Computed values

crystal, symmetry, system, theory, remark, result
NiCu2Sn2, "P-6m2, No. 187", -, PET-OMat-S (machine-learned potential), without LO-TO splitting, highest Γ-point phonon frequency 234 cm^-1
In4Al3As2Sb5, "R3m, No. 160", uniaxial strain ∥ [0001]: +2%, MACE-MPA-0 (machine-learned potential), -, strain-induced change in total energy 2.768 meV atom⁻¹; axial stress under uniaxial loading (tensile positive) 1.400 GPa